First-principles data

[PBEsol] Al3Ga2IrSc3, (10-10) film, approximately 12 Å thick, indexed in the ordered unit cell, with Si on the outermost Ga sites: electronic density of states near the Fermi level (within about 0.2 eV) = 0.509 states/eV per atom
[PBEsol] SnCoRhTi (space group F-43m) (remark: not the ground state): length of lattice vector a = 6.163 Å, volumetric mass density = 9.318 g/cc, average nearest-neighbor distance = 2.669 Å, min. internuclear distance = 2.669 Å
[r2SCAN+D3(BJ)] Ta2CSb2 (space group R-3m), W substituting for Ta, 1 in 14: length of lattice vector a = 3.236 Å, lattice constant c = 32.01 Å, average distance from the dopant site to its 3 nearest neighbors = 2.161 Å, change in average atomic volume = -0.193 %
[optPBE-vdW] Bi2MgSr2(110) surface (space group Cmc2_1), t_film = 18.8 Å: theoretical min. direct gap = 0.393 eV
[r2SCAN] B-type yttria, Ta substitutional on Y (site 2 of 3), 1/18 substitution: substitution energy = 5.10 eV
[r2SCAN] MoScB2(010) surface (space group Amm2), t_film = 8.1 Å: work function Φ = 3.55 eV
[LDA] Mo8W3Nb (space group Cmmm): formation energy = -0.03 eV atom⁻¹
[r2SCAN0] M-type gadolinium tantalate (space group C2/c), Zr substitutional on Gd, 1/4 substitution: theoretical ε(lowest unoccupied) − ε(highest occupied) = 0.000 eV